Calculated properties

Calculations on the reaction N2H4* → NH2NH* + H* on Ir(111) precovered with 1.9 acac per nm² (1.61 nm² cell, acac: acetylacetonate) with harmonic transition-state theory on RPBE//rev-vdW-DF2 yield a log10 of the forward rate coefficient in s⁻¹ at 200 °C of 3.0, a log10 of the forward rate coefficient in s⁻¹ at 300 °C of 4.6, a log10 of the forward rate coefficient in s⁻¹ at 400 °C of 5.7 and a common logarithm of the rate constant of the back reaction in s⁻¹ per site, at 300 °C and unit coverages of 6.8.

With HSE06, we obtain for N-vacancy defect near the interface between HfO$_2$ and GaN(0001) (depth 1.5 Å in GaN, interface 1 = Ga-polar (0001) GaN meeting HfO$_2$, 4 Ga nearest neighbours) (remark: one site in one model) a total spin magnetisation in charge state -3 of 0.00 Bohr magnetons and a smallest Ga-Ga interatomic distance across the vacant site (charge state -3) of 2.63 Å.

Calculations on an O atom (neighbours Ga at 1.91 Å (which has 3 O), In at 2.09 Å (6 O), In at 2.10 Å (6 O); 3.18 Å from the defect) at an O vacancy (charge 0; the missing O was bonded to 1 In and 2 Ga; nearest metals Ga at 1.5 Å, Ga at 1.8 Å, In at 2.9 Å, In at 2.9 Å and Zn at 3.2 Å) in amorphous phase of In-Ga-Zn-O with 1:2:1 cation stoichiometry with HSE06 ΔSCF on r2SCAN geometries (remark: not checked against measurements; a learned potential made the glass) yield an O 1s core-level shift (CLS) from the mean O binding energy in the pristine film of -0.33 eV.

With harmonic transition-state theory on rev-vdW-DF2, we obtain for the reaction MoO2(acac)2* → MoO2(acac)* + acac* on Mo(321) precovered with 1.2 acac per nm² (1.67 nm² cell, acac: acetylacetonate) (remark: this method missed its lab check on clean surfaces' barriers; the barrier may be far too high, as the path may not begin at the reactant's lowest pose; DFT didn't follow the whole path; may be too fast, as any rise to the separated fragments isn't counted) a log10 of the forward rate coefficient in s⁻¹ at 200 °C of 2.9, a log10 of the forward rate coefficient in s⁻¹ at 300 °C of 4.6, a log10 of the forward rate coefficient in s⁻¹ at 400 °C of 5.8 and a log10(s$_r$) at 300 °C, with s$_r$ the reactive sticking coefficient without blocking by the layer of 0.0.

With rev-vdW-DF2, we obtain for a layer of atomic N on the Si-terminated C49-TiSi2(021) surface (axes a < c < b, 9.8 N atoms/nm²) (remark: this method missed its lab check on pure metals; the real surface would probably be partly covered by its own adatoms; the layer reconstructs the surface, and other reconstructions may be lower; metastable, as a structure with one of the layer's atoms under the surface lies lower) a per-N average adsorption energy relative to gaseous NH$_3$ minus 3/2 gaseous H$_2$, negative if exothermic of -0.13 eV.

With HSE06, we obtain for Zr-site Ca paired with a missing O atom in baddeleyite (zirconium oxide) (charge +1, spin 1/2, on the O site with 3 Zr at a mean 2.09 Å, about C1 symmetry, nucleus: Zr with 7 O at 2.05 to 2.25 Å, 2.25 Å from the atom with the most spin) (remark: this charge is never the stable one; the isotropic part is numerically unsure by about 3 MHz; the isotropic part lacks core polarization) a ⁹¹Zr Fermi contact term A$_{iso}$ of 9.93 MHz.

With LAK ΔSCF on r2SCAN geometries, we obtain for an O atom (neighbours Ga at 1.83 Å (which has 5 O), Zn at 1.86 Å (4 O), Zn at 2.01 Å (4 O); 2.68 Å from the defect) at an O vacancy holding one H (charge -1; as H on metal; the missing O was bonded to 4 Zn; nearest metals Zn at 1.7 Å, Zn at 2.0 Å, Zn at 2.3 Å, Zn at 2.7 Å and Zn at 3.3 Å) in a-Ga-Zn-O (cation ratio Ga:Zn = 1:2) (remark: not checked against measurements; a learned potential made the glass; it may ionize in a larger cell; metals trap two of the electrons, and in HSE06 such forms are almost never as stable as charge +1; includes a lasting rearrangement of the glass; without the cell's charged background, about 0.2 eV higher per unit of positive charge) an O 1s core-level shift (CLS) from the mean O binding energy in the pristine film of -0.26 eV.

Calculations on the band of the Al-N stretch of NH2 bonded to Al and Hf (mixed with the antisymmetric Al-N stretch of NH bonded to three Al; one mode per cell) at the reacting site after the step N-H* + HfCl4 → N-HfCl3* + HCl on AlN(10-10) slab with a single H adsorbed on every top-layer N and a single NH$_2$ on every top-layer Al (0.9 nm² per periodic cell) with PBEsol (remark: not checked against measurements; the product may have lower forms) yield an infrared intensity I$_⊥$ (per cell, field perpendicular to the surface plane) of 23 km/mol.

With HSE06, we obtain for N on O's site next to interstitial H in bixbyite In2O3 (space group Ia-3) (net spin 0 μB at charge +2 and 1 μB at charge +1, in a metastable form at charge +2) (remark: one charge is never the lowest (negative U); a lower electronic state was found; one vibration describes it poorly; from an extrapolated curve; such barriers missed their lab check, and real ones can be far lower) a classical barrier to electron trapping by the defect in charge state +2, from configuration-coordinate curves of 0.50 eV and an E$_b$ (Marcus), electron capture, q = +2 of 0.15 eV.

With binary-encounter-Bethe (BEB) theory on G0W0 levels//ωB97X-D3(BJ), we obtain for gaseous SnMe2(iPr) (name: isopropyldimethyltin) (remark: not checked against measurements) a total electron ionization cross section at 50 eV of 20.0 Å², a total electron ionization cross section at 70 eV of 20.5 Å², a total electron ionization cross section at 100 eV of 19.4 Å², a total electron ionization cross section at 200 eV of 14.8 Å², a total electron ionization cross section at 500 eV of 8.43 Å² and a total electron ionization cross section at 1000 eV of 5.04 Å².

Calculations on the etch reaction Ni(s) + CH3COOH(g) → Ni(CH3COO)(g) + 0.5 H2(g) of bulk nickel (space group Fm-3m) with RPBE//r2SCAN+rVV10 (remark: only r2SCAN+rVV10 has a lab check's verdict) yield an overall ΔE per removed atom of 2.86 eV.

Calculations on Bi on Ca's site in CaF2 (space group Fm-3m) with r²SCAN yield a bismuth Bader net charge at a total defect charge of +3 of 2.99 e, a bismuth Bader net charge at a total defect charge of +2 of 2.59 e, a bismuth Bader net charge at a total defect charge of +1 of 2.28 e, a bismuth Bader net charge at a total defect charge of -1 of 0.90 e, a bismuth Bader net charge at a total defect charge of -2 of 0.20 e and a bismuth Bader net charge at a total defect charge of -3 of -0.52 e.

With r2SCAN+rVV10, we obtain for the reaction S-H* + AlMe3 → S-AlMe2* + CH4 (first ligand exchange) on zinc-blende ZnS(110), with one H$_2$S for each top Zn, a third of them split into SH and H (in-plane supercell area 1.22 nm²) (remark: the reference surface relaxed to a lower form) a new Al-S bond length in the product of 2.36 Å.

With RPBE on r2SCAN geometries, we obtain for Sn migration by the interstitial mechanism in TaSi2 (space group P6222) (remark: not checked against measurements) a migration barrier E$_m$ (∥ [001]) of 2.19 eV, an upper bound on the barrier to 3D long-range migration, E$_m$ of 2.60 eV and a solution energy at the highest saddle point, relative to bulk Sn of 7.73 eV.

With scalar-relativistic CCSD(T), we obtain for the isolated neutral Si–Ti diatomic system (b = 0 trajectory on the lowest electronic state found, as a function of relative translational energy) (remark: not checked against measurements; a point of its curve is missing) a minimum approach distance at an energy of 1 eV of 1.734 Å and a minimum approach distance at an energy of 3 eV of 1.624 Å.

Calculations on an In atom (neighbours O at 2.03, 2.10, 2.30 and 2.44 Å; nearest metal In at 2.99 Å; 1.72 Å from the defect) with the most spin in its sphere at an O vacancy with one H 2.1 Å away (charge 0; as H on metal; the missing O was bonded to 2 In, 1 Ga and 1 Zn; the metals nearest to the vacant site are In at 1.7 Å, In at 1.8 Å, Ga at 2.5 Å, Zn at 2.6 Å and Zn at 3.2 Å) in amorphous In-Ga-Zn oxide (In:Ga:Zn = 2:1:3) with LAK on r2SCAN geometries (remark: not checked against measurements; a learned potential made the glass; the isotropic part lacks core polarization; this form is never the stable one in HSE06) yield a ¹¹⁵In isotropic hyperfine coupling constant of 2171 MHz, a ¹¹⁵In HFCC (smallest-magnitude principal component) of 2068 MHz, a ¹¹⁵In hyperfine coupling tensor principal component (intermediate in magnitude) of 2074 MHz and a principal hyperfine parameter A$_{ii}$ of ¹¹⁵In (largest in magnitude) of 2371 MHz.